DFT results

At the r2SCAN meta-GGA level, the (001) surface of Ta3Au2 (space group I4/mmm) (15.2 Å film) shows a surface formation energy of 1.8 J m⁻².